r2SCAN run on YNbRh2Bi2 (space group Pmn21) finished: mean Bader basin volume (Y) = 15.8 Å³, mean Bader basin volume (Nb) = 16.5 Å³, mean Bader basin volume (Rh) = 22.4 Å³, mean Bader basin volume (Bi) = 28.5 Å³
r2SCAN run on monoclinic TlIn5S7 (space group P21/m) finished: mean Bader basin volume (Tl) = 28.2 Å³, mean Bader basin volume (In) = 17.6 Å³, mean Bader basin volume (S) = 27.3 Å³